VNi₅Zn₂ in #139 by r2SCAN → mean Bader charge (V) 1.16 e, mean Bader charge (Ni) -0.31 e, mean Bader charge (Zn) 0.20 e
KEuMnH₆ in #216 by r2SCAN → mean Bader charge (K) 0.77 e, mean Bader charge (Eu) 1.55 e, mean Bader charge (Mn) 0.89 e, mean Bader charge (H) -0.54 e
RbKHI3 in Cmcm by r²SCAN+rVV10 → mean Bader charge (Rb) 0.84 e, mean Bader charge (K) 0.83 e, mean Bader charge (H) 0.09 e, mean Bader charge (I) -0.59 e
C8H4N4S2 in P21/c by r²SCAN+rVV10 → mean Bader charge (C) 0.53 e, mean Bader charge (H) 0.10 e, mean Bader charge (N) -1.26 e, mean Bader charge (S) 0.22 e
CoTe₆O₁₃ in #2 by r²SCAN+U → mean Bader charge (Co) 1.48 e, mean Bader charge (Te) 2.43 e, mean Bader charge (O) -1.23 e
Hf₄Zn in #139 by r2SCAN → mean Bader charge (Hf) 0.35 e, mean Bader charge (Zn) -1.17 e
beta-Mn-type Mo₃Al₂C by r2SCAN → mean Bader charge (Mo) 0.12 e, mean Bader charge (Al) 0.58 e, mean Bader charge (C) -1.51 e
Ca₅Sb₂ in #15 by r²SCAN+rVV10 → mean Bader charge (Ca) 0.98 e, mean Bader charge (Sb) -2.45 e